Computed values

## cubic Hf3N4
LDA results
effective mass of electrons: 0.33 m_0

## Ti3Nb2Ru5 (P2/m), uniaxial [100] strain of +1.6%
PBEsol results
electronic DOS in a window of about ±0.2 eV centered on the Fermi energy: 0.692 states/eV per atom
strain-induced change in total energy: 2.749 meV per atom
stress along the uniaxial loading direction (positive for tension): 4.037 GPa

## Zr3HfO8 (Pmm2)
PBE results
calculated lowest direct bandgap: 4.250 eV

## AlIn5As6 (Cm), uniaxial [010] strain of -1%
PBEsol results
strain-induced change in total energy: 0.648 meV per atom
stress along the uniaxial loading direction (positive for tension): -0.726 GPa

## ZrTaGe2Si2 (C2)
rSCAN results
remark: doubtful: it includes the strain energy of another functional's geometry
E_form: -0.40 eV/atom

## Mg3Sb2 (Pn-3m)
PBE+D3 results
E_form: -0.25 eV/atom
lab value: Mg3Sb2 (α, P-3m1): formation enthalpy = -71.74 kcal/mol (298 K)

## PbFe2TiO6 (R3)
PBEsol results
maximum site-projected spin moment: 3.633 μB

## ordered PtGe0.25Si0.75 (Pm), (001)-plane biaxial strain: -1%
PBE results
a: 5.652 Å
lattice parameter b: 3.615 Å
c: 6.109 Å
density: 12.47 g cm⁻³
average nearest-neighbour interatomic distance: 2.444 Å
shortest center-to-vertex distance in the Pt coordination polyhedron: 2.415 Å